Within transition-state theory on rev-vdW-DF2//r2SCAN+rVV10, the reaction [C6H5N]H* + AlH3(NMe3) → [C6H5N]AlH2(NMe3)* + H2 (AlH3(NMe3) = trihydrido(trimethylamine)aluminium) at a full inhibitor layer of aniline (bound by aniline → C6H6N* + ½ H2; 4.5 per nm²) on pristine TiN(100) (1.78 nm² cell, gas at 10 Pa) (remark: not checked against measurements; with estimated vibrations) is found to have a decadic logarithm of the reverse reaction rate constant, k in s⁻¹, at 250 °C of 4.6 and a lg of the reactive collision probability at the surface at 250 °C of -23.7.
Within transition-state theory on rev-vdW-DF2//r2SCAN+rVV10, the reaction WOCl4 → WOCl3* + Cl* at a full inhibitor layer of aniline (bound by aniline → C6H6N* + ½ H2; 2.7 per nm²) on W(110) (clean surface) (1.48 nm² cell, gas at 10 Pa) (remark: not checked against measurements; each molecule is taken to wait as the bound ion; from a constrained structure, not a true saddle; with estimated vibrations) is found to have a decadic logarithm of the reverse reaction rate constant, k in s⁻¹, at 400 °C of 8.8.